We ran AM05 on Cl4LiNa3 (Imm2) (remark: doubtful: it includes the strain energy of another functional's geometry) and found that its ΔE_mix vs. P63/mmc LiCl and P63/mmc NaCl is 17.58 meV per atom. We ran RPA@r2SCAN on Cl2LiNa (Amm2) (remark: doubtful: the cell and its end members may not have kept one structure) and found that its ΔE_mix vs. P63/mmc LiCl and P63/mmc NaCl is 49.88 meV per atom.